Computed values

the aqueous cleavage of the Si-N bond of Si(OSiH3)(NH2)2-NHSiH3 (a cluster model of silicon oxynitride) by F⁻, 3 further explicit waters, etchant at 1 mol/L, associative path by LC-ωPBE-D3(BJ)/SMD//B3LYP-D4 (remark: this method missed its lab check; in ωB97M-V/SMD it lies below a neighboring minimum, so is no barrier from that side) => Gibbs free energy change from the isolated reactants to the second transition state (hydrogen transfer) at 25 °C 70.0 kJ mol⁻¹
amorphous HfO₂ with 6.7 OH/nm², reaction O-H* + Hf(NMe2)4 → O-Hf(NMe2)3* + HNMe2 (Hf(NMe2)4 = tetrakis(dimethylamido)hafnium) at a full inhibitor layer of trichloro(propyl)silane (bound by Si(nPr)Cl3 + H* → SiC3H7Cl2* + HCl; 2.5 per nm²), in-plane cell area 1.19 nm² by optB88-vdW//r²SCAN+rVV10 (remark: not checked against measurements; a higher saddle may lie on the way; a surface atom is drawn up, over an unknown barrier; an unconfirmed saddle; one patch of a glass that a learned potential made) => transition-state energy relative to the separated reactants 0.73 eV, activation barrier from the adsorbed state 1.90 eV, shift of the transition-state energy by the inhibitor, inhibited less uninhibited surface, each at its best site 2.75 eV
N on S's site in free-standing monolayer 1T-HfS2 by r²SCAN+rVV10 with spin–orbit coupling (remark: a shallow level, mostly set by the cell's size; depends on the cell's size; such values missed their lab check) => (0/-) thermodynamic transition level above the valence band edge 0.20 eV, (0/-) thermodynamic transition level below the conduction band edge 1.36 eV, ε(0/-1) − E_vac -6.44 eV
EtCOOH adsorbed on amorphous Al2O3 with 7.2 OH per nm², adsorbed as the whole molecule, 0.90 per square nanometre by r²SCAN+rVV10 (remark: one small patch, and a learned potential made the glass; the surface is metastable, as it has a lower form) => energy cost of deforming the surface to its adsorbed geometry 0.83 eV, E(adsorbate in adsorbed geometry) − E(relaxed free adsorbate) 0.39 eV, interaction energy between the distorted adsorbate and distorted surface -2.70 eV, non-local dispersion part of the adsorption energy -0.27 eV
one F atom replacing one O atom in amorphous In-Ga-Zn oxide (In:Ga:Zn atomic ratio 1:3:2), on O site, pre-defect bond distances to Ga/Zn/In = 1.84/1.88/2.22 Å by DFT-r2SCAN (remark: a learned potential made the glass; not checked against measurements; one site in one model) => energy change on filling the oxygen vacancy from ½F₂ (charge 0 before and +1 after, Fermi level at the conduction band edge, negative if favourable) -4.55 eV, energy change on filling the oxygen vacancy from ½F₂ (charge +2 before and +1 after, Fermi level at the conduction band edge, negative if favourable) -4.96 eV
gaseous Pd(nacnac)2, nacnac: N,N'-dimethyl-2,4-pentanediiminato by PBE0-D3(BJ) => interatomic distance between the central palladium atom and the nitrogen atom of the ligand 2.040 Å, intrinsic atomic orbital charge on the central Pd 0.75 e, q_Bader(Pd), central atom 0.79 e
m-Hf₀.₅Zr₀.₅O₂ (1̄01) slab in vacuum (P21/c, 8 cation layers), hafnium and zirconium occupying alternate planes, 4 H₂O added to each face of the 35 Å² cell by LDA on r²SCAN+rVV10 geometries (remark: not checked against measurements) => ΔE vs. bulk m-phase (P21/c) and free H₂O at 0 K -318.9 meV per cation
gas-phase formation of TaHI₄ and SiH₃SiH₂I from TaI₅ and Si₂H₆ via ligand exchange by transition-state theory with Eckart tunneling on ωB97M-V//ωB97X-D3(BJ) (remark: not checked against measurements) => log10(k_∞/k_coll) at 100 °C -13.5, log10(k_∞/k_coll) at 200 °C -11.8, log10(k_∞/k_coll) at 300 °C -10.7, log10(k_∞/k_coll) at 400 °C -9.9